Si substituting for Sc at the Σ3 (112)[1-10] symmetric tilt grain boundary in L12 Al3Sc (one solute atom per 1.64 nm²) was studied in RPBE (remark: not checked against measurements), where its segregation energy from a substitutional site in bulk Al3Sc (negative if bound) (most stable site) equals -1.80 eV.
Within rev-vdW-DF2//r²SCAN+rVV10, the etch step (*Si)3Si• + HBr(g) → (*Si)3SiBr + H(g) (the dangling bond taking Br from HBr) on Si(111) surface with each topmost Si atom bonded to one H atom (periodic slab with a lateral area of 1.15 nm²) (remark: not checked against measurements) is found to have an adsorption energy before reaction (negative if bound) of -0.36 eV, a reaction energy (from the separated reactants to the separated products) of 0.27 eV, a reaction energy (from the separated reactants to the adsorbed products, before desorption) of 0.23 eV and a desorption energy of the gaseous product of 0.04 eV.
Within ωB97M-V//ωB97X-D3(BJ), gaseous Ir(hfac) (name: (hexafluoroacetylacetonato)iridium) (remark: not checked against measurements; spin-contaminated) is found to have an adiabatic electron affinity of 1.75 eV and an anion vertical detachment energy of 2.06 eV.
A C atom (bonded to 2 C and N) of intact adsorbed aniline on pristine (001) facet of C54-type TiSi$_{2}$ (surface coverage 0.64 nm⁻²) was studied in r²SCAN on r²SCAN+rVV10 geometries (remark: the thin slab distorts; the surface is metastable, as it has a lower form; a bond of the surface opens), where its Bader charge of C (ground state) equals 0.23 e, its Bader charge of C (with the core hole, counting its charge) equals -0.91 e and its adsorbate's gain of Bader electrons with the core hole (which overstates the charge transfer) equals 0.83.
B2H6 adsorbed on amorphous HfO$_{2}$ with 6.7 OH/nm² (lateral cell area: 1.19 nm²) was studied in r²SCAN+rVV10 (remark: not checked against measurements; one patch of a glass that a learned potential made), where its molecular adsorption energy (negative if bound) equals -0.57 eV.
Within r²SCAN with HSE06 band edges, $\mathrm{Sb_{Sc}}$ in ordered Sc$_{0.125}$Al$_{0.875}$N (Cm) (atomically ordered alloy, each species in equilibrium with its pure elemental phase) (remark: not checked against measurements) is found to have a formation energy with Fermi level in mid gap of 5.59 eV and a most stable charge with Fermi level in mid gap of 2 e.
The etch step (*C)3SiH + OH(g) → (*C)3Si• + H2O(g) (OH• taking H) on (0001) face of 4H-SiC with one hydrogen atom bonded to every surface silicon atom (periodic slab with a lateral area of 0.98 nm²) was studied in r²SCAN+rVV10 (remark: this method missed its lab check on barriers; a lower path may exist; no saddle was found; on the hexagonally stacked one of this polytype's two terraces; semilocal DFT tends to lower or remove radicals' barriers), where its activation barrier (from the start of the path) equals 0.00 eV and its overall barrier (largest rise from any state to a later one, desorption included) equals 0.16 eV.
Within ωB97M(2)//PBE0-D3(BJ), the gas-phase reaction NbCl5(CO) → NbCl5 + CO (remark: not checked against measurements) is found to have a bond dissociation enthalpy at 298 K of 33.6 kJ/mol.
Na on As's site in α-As2Te3 (C2/m) (on the 4i site with 3 Te neighbours at a mean 2.66 Å) was studied in HSE, where its distance from the Na atom to its nearest neighbour, Te (charge 0) equals 3.15 Å, its displacement of the Na atom from the lattice site (charge 0) equals 0.66 Å, its distance from the Na atom to its nearest neighbour, Te (charge -2) equals 3.07 Å and its displacement of the Na atom from the lattice site (charge -2) equals 0.80 Å.
Within detailed balance with unit sticking on RPBE//rev-vdW-DF2, AlH2I adsorbed on Al-terminated θ-CuAl2(001) (remark: the same calculation in rev-vdW-DF2 missed its lab check on binding energies) is found to have a log10 of the desorption rate constant in s⁻¹ (200 °C) of 4.0, a log10 of the desorption rate constant in s⁻¹ (300 °C) of 6.3 and a log10 of the desorption rate constant in s⁻¹ (400 °C) of 7.9.
Within rev-vdW-DF2, the reaction NiCp(NO)* → Ni(cyclo[CCHCHCHCH])(NO)* + H* on Ni(111) (remark: this method missed its lab check) is found to have an activation barrier from the adsorbed reactant of 0.76 eV and an energy of the transition state relative to the gas-phase reactant of -1.41 eV.
Within rev-vdW-DF2//r²SCAN+rVV10, the (10$\bar{1}$0) face of β-Si$_{3}$N$_{4}$, initially adsorbate-free, following HCl uptake of 6.8 molecules/nm² (lateral cell area of 1.32 nm²) (remark: a rebuilt layer, which a real surface needn't reach) is found to have a shift of the vacuum level from the unmodified surface (against the potential deep in the slab) of -0.46 eV.
the loss of Cl⁻ from MnOCl on gas-phase electron attachment to leave neutral MnO was studied in r²SCAN-D4//ωB97X-D3(BJ) (remark: not checked against measurements), where its thermochemical threshold energy at 0 K equals -0.05 eV.
tetragonal (P42/nmc) Hf0.5Zr0.5O2 with Sr on 9.38% of the cation sites and compensating vacancies on 4.69% of the O sites (stress-free, one quasi-random Zr15Hf14Sr3O61 cell) was studied in DFT-LDA (remark: the same calculation in r2SCAN+rVV10 missed its lab check; the tetragonal cell is distorted, and is tetragonal only on average; the cell is held, and may deform if free; nearer to cubic than to tetragonal), where its mean static permittivity (at fixed strain) equals 29.7, its lowest principal static permittivity (at fixed strain) equals 25.6, its middle principal static permittivity (at fixed strain) equals 28.6 and its highest principal static permittivity (at fixed strain) equals 35.0.
Within r²SCAN on HSE06 geometries, $\mathrm{Cu_{i}}$ in corundum (Al$_{2}$O$_{3}$) (charge 0, spin 1/2, about C1 symmetry, nucleus: O with 3 Al at 1.80 to 1.89 Å and 1 Cu at 2.03 Å, 2.45 Å from the atom with the most spin) (remark: this charge is never the stable one; the sign means little, as η is near 1) is found to have a quadrupole coupling eQVzz/h of ¹⁷O of -2.09 MHz.
Within r²SCAN+rVV10, a C atom (bonded to 3 H and Si; C-Si 1.87 Å; one of 3 alike) of intact adsorbed SiMe4 on clean (111) surface of rhodium (surface coverage 1.01 nm⁻²) is found to have a bond length C-H of 1.09 Å and a height above the adsorbate-free surface's top heavy atom of 5.7 Å.